Simulation summary

crystal; space group; system; functional; remark; shortest Zn-Te bond (at the Zn core) [Å]; longest Zn-Te bond (at the Zn core) [Å]; Zn-Zn bond length (at the Zn core) [Å]
ZnTe; F-43m; 90° Shockley partial, Burgers vector 1/6⟨112⟩, line along ⟨110⟩, glide plane (111), lowest core structure found, dipole array with cores 20 Å apart; r²SCAN; "not checked against measurements; the cell has little or no gap, so it may not be converged"; 2.56; 2.80; 2.60